Computed values

Q: What does optB86b-vdW give for a bilayer of SnSSe (S-Sn-Se from the bottom) on SnSSe (Se-Sn-S from the bottom) midway between AcB CbA and AcB AcB stacking (site letters run upward through the stack, cations lowercase and anions uppercase) (remark: not checked against measurements; sensitive to the choice of valence shells)?
A: The energy above the AcB CbA stacking is 6.94 meV per unit cell and the vertical distance between the nearest atomic planes of adjacent layers is 3.056 angstrom.